Calculated properties

- interstitial H in amorphous In-Mg oxide (In:Mg = 5:1), 145-atom sample no. 4: r2SCAN + transition-state theory (remark: a learned potential made the glass; not checked against measurements) D(H⁺)/D(D⁺) at 100 °C 2.7, D(H⁺)/D(D⁺) at 200 °C 2.2, D(H⁺)/D(D⁺) at 300 °C 2.0, D(H⁺)/D(D⁺) at 400 °C 1.8